* Ca2TiMn2O8 [C2/m, #12]: PET-OMat-S+D3(BJ) (machine-learned potential) average volume per atom 12 Å3/atom
* SiSSe [P1, #1]: PBEsol average volume per atom 24 Å3/atom